Task: estimate the DFT-r2SCAN result for the (131) surface of Co3Ga2Ge [Cmmm].
Answer: work function 4.68 eV

Q: What does DFT-r2SCAN give for the (10$\bar{1}$0) surface plane of Hf$_6$WSb$_2$ [P$\bar{6}$2m]?
A: The work function is 3.89 eV.

Task: estimate the DFT-r2SCAN result for the (010) surface plane of MnCo$_3$NiAl$_4$ [Cmmm].
Answer: work function 4.70 eV

Task: estimate the DFT-r2SCAN result for the (001) surface plane of V$_4$MnFe$_3$ [P$\bar{4}$m2].
Answer: work function 4.15 eV

Q: What does DFT-r2SCAN give for the (103) surface plane of FePt$_2$Cu [P4/mmm]?
A: The work function is 4.76 eV.

Q: What does DFT-r2SCAN give for the (110) surface of CeReRuB6 [Imm2]?
A: The work function is 3.57 eV.

Task: estimate the DFT-r2SCAN result for the (201) surface plane of Li$_2$Au$_5$Al [Pbam].
Answer: work function 4.48 eV

Q: What does DFT-r2SCAN give for the (101) surface plane of Ti$_6$Al$_2$N [I4/mmm]?
A: The work function is 4.22 eV.